Simulation summary

r2SCAN meta-GGA predicts that Ni3Ge on top of AlGaAs2(001) has a γ_int of 1.05 J/m2.

r2SCAN+rVV10 gives HfO2(001) (P42/nmc)/WN(10-12) (P-6m2), which rearranged (remark: this method missed its lab check) a static dielectric constant κ of the film's parent bulk crystal perpendicular to the interface of 16.9 and a bulk ε_∞ of the film material along the surface normal of 4.48.

r2SCAN+rVV10 with HSE06 band edges predicts that CaGa2As2(10-14) (R-3m) with a Ti(0001) (P63/mmc) overlayer (remark: this method failed a lab check: a barrier's change between two metals on one substrate) has an n-SBH of 0.54 eV and a p-SBH of -0.14 eV.

r2SCAN meta-GGA gives Mg substituting for Al or Ga at the Al0.25Ga0.75As/GaAs(001) interface (1.56 x 10^14 cm^-2) an energy at the Ga site in bulk GaAs relative to the main interface site of 0.00 eV, an energy for Ga-site substitution in the seventh GaAs atomic plane with respect to the main interfacial site of 0.00 eV, a relative energy ΔE at the substitutional Ga site in the third atomic layer of GaAs (main interface site taken as zero) of 0.01 eV, an impurity energy on the Ga sublattice in the first atomic plane of GaAs, referenced to the principal interfacial site of 0.00 eV, an energy at the Al site in the second atomic layer of Al0.25Ga0.75As relative to the main interface site of 0.03 eV and an energy at the Ga site in the second atomic layer of Al0.25Ga0.75As relative to the main interface site of 0.00 eV.